Calculated properties

bilayer of MoSSe (S-Mo-Se from the bottom) on MoSSe (Se-Mo-S from the bottom) sliding from AbA BcB to AbA CaC stacking, layers pressed together at 1 GPa, registry given from bottom to top, anions as capital letters | DFT (LDA) (remark: not checked against measurements) | C11 component of the monolayer's 2D stiffness tensor 135.2 N/m | C12 component of the monolayer's 2D stiffness tensor 29.4 N/m